DFT results

When monoclinic CaTiF5 [C2/c] is calculated with DFT (r2SCAN), the ρ is 2.91 g/cc, the formation energy ΔE_cp relative to the most competing phases is 2 meV/atom and the E_coh is 5.50 eV atom⁻¹. We ran r2SCAN+rVV10 on orthorhombic Cs2Se3 [Cmc21] and found that its ρ is 4.51 g/cc, its formation energy ΔE_cp relative to the most competing phases is -35 meV/atom and its E_coh is 2.95 eV atom⁻¹.